Calculated properties

With r2SCAN, we obtain for SrAl2C2 (space group P-3m1) a hole eff. mass (directional harmonic avg.) of 0.458 m_e.
With HLE16, we obtain for BaHfF6 (space group R-3m) (remark: doubtful) a hole eff. mass (directional harmonic avg.) of 4.217 m_e.
With HSE06, we obtain for Sr2MnPbTe4 (space group P2/m) a hole eff. mass (directional harmonic avg.) of 0.618 m_e and a maximum site-projected spin moment of 4.764 Bohr magnetons.
Calculations on PbSi₇C₈ (space group P4̄m2, No. 115) with PBEsol (remark: doubtful) yield a hole eff. mass (directional harmonic avg.) of 0.803 m_e.
With PBEsol, we obtain for Mg₂Sr₃BaP₄ (space group Cm, No. 8) a hole eff. mass (directional harmonic avg.) of 0.515 m_e, a VRH shear modulus G of 27.32 GPa, an isotropic Young's modulus in the Voigt–Reuss–Hill (VRH) scheme of 68.19 GPa, a maximum zone-centre vibrational frequency of the computational cell of 319.4 cm-1, a mixing enthalpy with respect to Cmc21 Ba₂MgP₂ and Cmc21 Sr₂MgP₂ of 15.18 meV atom⁻¹ and a Voigt-Reuss-Hill Poisson ratio ν_VRH of 0.248.
Calculations on Zn₂HgCd₅Se₈ (space group P3m1, No. 156) with AM05 (remark: doubtful: the gap is so narrow that the bands may be inverted) yield a hole eff. mass (directional harmonic avg.) of 0.123 m_e.
Calculations on InYCO (space group R3̄m, No. 166) with r2SCAN yield a hole eff. mass (directional harmonic avg.) of 0.271 m_e.
Calculations on La₃Sr₂BaN₃O₃ (space group Cm, No. 8) with vdW-DF2 (remark: doubtful) yield a hole eff. mass (directional harmonic avg.) of 1.880 m_e.
With r2SCAN+D3(BJ), we obtain for In₂ZnGeO₆ (space group R3, No. 146) a hole eff. mass (directional harmonic avg.) of 1.876 m_e.
With r2SCAN, we obtain for Cu₂LiKBr₄ (space group I222, No. 23) a hole eff. mass (directional harmonic avg.) of 1.159 m_e.
With r2SCAN+D4, we obtain for Zn₄BeS₄Se (space group R3m, No. 160) a hole eff. mass (directional harmonic avg.) of 0.451 m_e.
With PBEsol+D3, we obtain for HgBaNaSb (space group F4̄3m, No. 216) a hole eff. mass (directional harmonic avg.) of 1.257 m_e.